Computed values

crystal, space group, method, bulk modulus [GPa]
Sr2TeSe, P4/mmm, PET-OMAD-S (machine-learned potential), 36